{"compound": "Bi2CoSc5", "space_group": "No. 55", "method": "r2SCAN", "Fermi-level DOS including spin-orbit effects [per eV per atom]": 0.42}